LaRhGa3 (100) in I4mm, tetragonal, 4.3 Å film
functional: r²SCAN
surface energy γ: 1.2 J m⁻²